[r2SCAN meta-GGA] LaRh2In2 [P4/nmm], face: (0 0 1): relative area of the {001} form in the equilibrium morphology = 3.1 %